| Compound | Case | Method | Remark | ν̃_harm [cm^-1] | Harmonic frequency ω of the deuterated analog (D for H) [cm^-1] |
|---|---|---|---|---|---|
| hydroxylated α-cristobalite SiO2(101) (single silanols, 4.9 OH/nm²) | band of the rock of CH2 bonded to two C (the lower in wavenumber of 2 such; one mode per cell) at the reacting site after the step O-H* + Ir(MeCp)(chd) → O-Ir(chd)* + MeCpH (chd = 1,3-cyclohexadiene), slab model with a cell area of 1.6 nm² | r2SCAN+rVV10 | such values missed their lab check in r2SCAN+rVV10; the product may have lower forms | 795 | 617 |